Computed values

freestanding Hf0.5Zr0.5O2 membrane with (111) faces and 5 cation layers, derived from the centrosymmetric Pbcn polymorph, clean film at a biaxial strain of +3%, Hf planes alternating with Zr planes, indexed to a 4.9 × 5.7 × 5.2 Å bulk cell; r²SCAN+rVV10 (remark: not checked against measurements; it may have no barrier to the lower form; only metastable); surface stress along the cell's 7.40 Å edge (positive if tensile) 0.95 N/m; surface stress perpendicular to the cell's 7.40 Å edge (positive if tensile) 0.88 N/m; magnitude of the shear surface stress along the cell's 7.40 Å edge 0.60 N/m